First-principles data

| Formula | Space group | Theory | Result |
|---|---|---|---|
| GaMoVC | P-6m2 | DFT (r2SCAN) | shear modulus 123 GPa; Young's modulus 305 GPa; Poisson ratio 0.24; density 7.59 g/cm³; hydrostatic bulk modulus 197 GPa; universal anisotropy index 0.27 |
| pyrochlore Ca2Sb2O7 | - | DFT (r2SCAN) | nearest neighbours (Sb–O) 1.98 Å; nearest neighbours (Ca–O) 2.24 Å |
| MoCaLi2F8 | I-4 | r2SCAN+U | field gradient Vzz (Ca) -1.76 ×10²¹ V/m²; field gradient's asymmetry (Ca) 0.00; quadrupole coupling size (Ca) 1.73 MHz; highest NQR line (Ca) 0.372 MHz; field gradient Vzz (Mo) -1.56 ×10²¹ V/m²; field gradient's asymmetry (Mo) 0.00 |
| Tl3Sn2TaSe6 | C2/m | r2SCAN+rVV10 | electrons per atom (filled shells, Ta 5d) 3.6; electrons per atom (filled shells, Se 4p) 4.5; band centre from the valence band top (filled shells, Se 4p) -3.41 eV |
| Cr4CuSe8 | F-43m | DFT (r2SCAN) | nearest neighbours (Cu–Se) 2.35 Å; nearest neighbours (Cr–Se) 2.48 Å |
| SnZn3K2P4 | Cm | r2SCAN+SOC | valence spin splitting 0.00 meV; conduction spin splitting 0.00 meV; conduction spin splitting coefficient α 0.12 eV Å |
| Rh9WTa2 | P4/mmm | DFT (r2SCAN) | shear modulus 170 GPa; Young's modulus 427 GPa; Poisson ratio 0.26; density 14.2 g/cm³; hydrostatic bulk modulus 294 GPa; universal anisotropy index 0.28 |
| LaSe2F | Pm | r2SCAN+rVV10 | electrons per atom (filled shells, La 5d) 1.4; band centre from the valence band top (filled shells, La 5d) -3.66 eV; electrons per atom (filled shells, La 4f) 0.2; band centre from the valence band top (filled shells, La 4f) -2.84 eV; electrons per atom (filled shells, Se 4p) 4.2; band centre from the valence band top (filled shells, Se 4p) -2.66 eV |
| SnBi2CaO8 | Cmmm | DFT (r2SCAN) | electrons per atom (filled shells, Bi 6s) 1.0; band centre from the valence band top (filled shells, Bi 6s) -9.01 eV; electrons per atom (filled shells, Bi 6p) 1.1; band centre from the valence band top (filled shells, Bi 6p) -3.96 eV; electrons per atom (filled shells, Sn 5s) 0.7; band centre from the valence band top (filled shells, Sn 5s) -6.44 eV |
| Ca6IrZn | Amm2 | DFT (r2SCAN) | elastic constant (C44) 18.5 GPa; elastic constant (C55) 12.5 GPa; elastic constant (C66) 20.5 GPa |
| CrCo2TlCl8 | R-3 | r2SCAN+U+rVV10 | volume 23.4 Å³/atom |
| Zn2PtBaP | I4mm | DFT (r2SCAN) | mean Bader charge (Ba) 1.30 e; mean Bader charge (Pt) -1.11 e; mean Bader charge (Zn) 0.41 e; mean Bader charge (P) -1.01 e |